DFT results

amorphous SiO2 with 4.1 OH per nm², band of the Si-O stretch of O bonded to Hf and Si (mixed with the bend of OH bonded to Si; motion of the slab's own bonds; the lower in wavenumber of 2 such; 2 modes per cell) at the reacting site after the step O-H* + O-Hf(NEtMe)3* → (O)2Hf(NEtMe)2* + HNEtMe (earlier: Hf(NEtMe)4 binds at O-H and loses NEtMe as HNEtMe), 1.5 nm² cell | GGA-PBEsol (remark: not checked against measurements; one small patch, and a learned potential made the glass; the product may have lower forms; rough, from few k-points) | in-plane infrared intensity I<sub>x</sub> + I<sub>y</sub> per cell 1200 km/mol